First-principles data

## Ti3S5Te [P3m1, no. 156], neutral S-site vacancy (site 5 of 5), relative to the pure elements, supercell of 36 atoms
rVV10 results
E_f: 2.86 eV

## PtPd2Te3Se3, neutral Se vacancy in a sheet, 36-atom cell, from the pure elements
r2SCAN results
E_f: 1.26 eV

## SnGe7 [Imm2], neutral Ge-on-Sn antisite, 32-atom cell, Ge-rich
LDA results
remark: doubtful: it includes the strain energy of another functional's geometry
E_f: 0.43 eV

## Ba2Sr7 [P-3m1], neutral Sr vacancy (next to 3 Ba and 5 Sr), 36-atom cell, Ba-rich
r2SCAN+rVV10 results
remark: doubtful: it includes the strain energy of another functional's geometry
E_f: 1.02 eV

## ordered Hf0.25Zr0.5Ti0.25N [C2/m, no. 12], neutral Hf-site vacancy, relative to the pure elements, supercell of 32 atoms
r2SCAN+D3(BJ)-ATM results
E_f: 2.73 eV

## Rh4LaSr2Sb3 [P-4m2, no. 115], neutral Sb-site vacancy (4-fold site), relative to the pure elements, supercell of 30 atoms
r2SCAN results
E_f: 3.22 eV

## ordered Rb0.5K0.5MgBi [P4mm, no. 99], neutral Mg-site vacancy, relative to the pure elements, supercell of 24 atoms
r2SCAN results
E_f: 2.27 eV

## ordered Pt3Ge1.5Si0.5 [C2/m, no. 12], neutral Pt-on-Ge antisite (8-fold site), relative to the pure elements, supercell of 30 atoms
r2SCAN results
E_f: 0.35 eV

## Sn2AuZr6 [P31m, no. 157], neutral Sn-on-Zr antisite (4-fold site), relative to the pure elements, supercell of 27 atoms
PBEsol results
E_f: 0.04 eV

## AlIr2NbSr [I-4m2, no. 119], neutral Nb interstitial, relative to the pure elements, supercell of 25 atoms
r2SCAN results
E_f: 2.03 eV

## Tl3AsSe3 [R3m, no. 160], neutral Se interstitial, relative to the pure elements, supercell of 28 atoms
r2SCAN results
E_f: 0.61 eV

## PbPoMnO6 [P312, no. 149], neutral O interstitial, relative to the pure elements, supercell of 27 atoms
TM results
remark: doubtful: it includes the strain energy of another functional's geometry
E_f: 2.57 eV

## Y4C2Te [P21/m, no. 11], neutral Te-site vacancy, relative to the pure elements, supercell of 28 atoms
vdW-DF2 results
remark: doubtful: it includes the strain energy of another functional's geometry
E_f: 3.13 eV

## Al2In4N5As [Cm, no. 8], neutral As-on-In antisite (site 3 of 4), relative to the pure elements, supercell of 36 atoms
MS1 results
remark: doubtful: it includes the strain energy of another functional's geometry
E_f: 1.86 eV

## ordered InP0.25As0.25Sb0.5 [I-42m, no. 121], neutral Sb-site vacancy, relative to the pure elements, supercell of 32 atoms
HSE06 results
remark: doubtful
E_f: 2.78 eV

## WNbSi2C4 [P3m1, no. 156], neutral W-site vacancy, relative to the pure elements, supercell of 32 atoms
vdW-DF-C09 results
remark: doubtful: it includes the strain energy of another functional's geometry
E_f: 2.64 eV